tetragonal Ca2Cu3NiAs4 (space group P-4m2) by r²SCAN+SOC -> DOS within ~0.4 eV of E_F 0.383 states/eV per atom
Ti6ZnGa (space group Pm-3) by r2SCAN -> DOS within ~0.4 eV of E_F 1.072 states/eV per atom
monoclinic TiCuAl2 (space group Cm) by PBEsol -> DOS within ~0.4 eV of E_F 0.640 states/eV per atom
cubic NbO (space group Pm-3m), Si_Nb defect, on 1 of 12 sublattice sites by PBEsol+U -> DOS within ~0.4 eV of E_F 0.377 states/eV per atom
Hf3N (space group P6322), neutral N vacancy, 24-atom cell by HISS -> DOS within ~0.4 eV of E_F 0.333 states/eV per atom
monoclinic PdAgF4 (space group C2/c), Se_F defect (2-fold site), on 1 of 16 sublattice sites by LDA -> DOS within ~0.4 eV of E_F 0.333 states/eV per atom
β-MoGe2, Al_Ge defect, on 1 of 18 sublattice sites by HSE06 -> DOS within ~0.4 eV of E_F 0.200 states/eV per atom
orthorhombic LaCoNiAs2 (space group Cmme), P_As defect (4-fold site), on 1 of 12 sublattice sites by PBEsol -> DOS within ~0.4 eV of E_F 0.605 states/eV per atom
monoclinic La5YAs6 (space group C2/m) by AM05 -> DOS within ~0.4 eV of E_F 0.163 states/eV per atom
tetragonal V5Se4 (space group I4/m), Pb_V defect (7-fold site), on 1 of 15 sublattice sites by vdW-DF2 -> DOS within ~0.4 eV of E_F 0.741 states/eV per atom
L1₂-ordered Pt3Ag, Ta_Pt defect, on 1 of 24 sublattice sites by HSE06 -> DOS within ~0.4 eV of E_F 0.531 states/eV per atom
monoclinic Mn4CrO8 (space group C2/m) by PBEsol (remark: not the ground state) -> DOS within ~0.4 eV of E_F 0.425 states/eV per atom, degree of spin polarisation around E_F 4.20 %, largest local spin magnetic moment μ_spin 3.598 μB
tetragonal HfAsP (space group P4/nmm), Zr_Hf defect, on 1 of 8 sublattice sites by PBEsol -> DOS within ~0.4 eV of E_F 0.326 states/eV per atom
Y2TeSe (space group R3m), Cl substituting for Se, 1 in 7 by HSE06 -> DOS within ~0.4 eV of E_F 0.372 states/eV per atom
hexagonal Zr3Ti3CoSeS (space group P-6) by LDA -> DOS within ~0.4 eV of E_F 0.817 states/eV per atom, mixing energy relative to Zr3Ti3CoSe2 and Zr3Ti3CoS2 in the P-62m structure -0.337 meV/atom
tetragonal VNi2Al (space group P4/mmm), Cu_Ni defect, on 1 of 16 sublattice sites by r²SCAN+rVV10 -> DOS within ~0.4 eV of E_F 0.855 states/eV per atom
tetragonal Be12Nb (space group I4/mmm) by PBEsol -> DOS within ~0.4 eV of E_F 0.199 states/eV per atom
orthorhombic MgRhSi2 (space group Cmcm), neutral Rh_Si defect, 32 atoms/cell by r²SCAN+SOC -> DOS within ~0.4 eV of E_F 0.302 states/eV per atom
monoclinic GeBiTe3 (space group P2_1/m), Si_Bi defect, doped with 25% silicon by r2SCAN -> DOS within ~0.4 eV of E_F 0.456 states/eV per atom
Ti2Ir2Co2ZnGa (space group P-4m2), Mn substituting for Ti (site 2 of 2), 1 in 8 by r2SCAN -> DOS within ~0.4 eV of E_F 0.366 states/eV per atom, degree of spin polarisation around E_F 33.80 %, total magnetization of the cell 8.023 μB, largest local spin magnetic moment μ_spin 3.404 μB
trigonal Mo3MnGa2C2 (space group P3m1) by PBEsol -> DOS within ~0.4 eV of E_F 0.546 states/eV per atom, degree of spin polarisation around E_F -15.76 %, largest local spin magnetic moment μ_spin 1.568 μB
cubic VRh3 (space group Pm-3m), Mn_Rh defect, on 1 of 24 sublattice sites by r²SCAN+rVV10 -> DOS within ~0.4 eV of E_F 0.690 states/eV per atom, degree of spin polarisation around E_F -7.89 %, total magnetization of the cell 2.052 μB, largest local spin magnetic moment μ_spin 3.404 μB
cubic V12Ga2NiPd (space group Fm-3) by v2-sregTM -> DOS within ~0.4 eV of E_F 1.252 states/eV per atom, degree of spin polarisation around E_F 6.87 %, largest local spin magnetic moment μ_spin 0.350 μB
triclinic BaRhPdBi2 (space group P-1) by PBEsol -> DOS within ~0.4 eV of E_F 0.594 states/eV per atom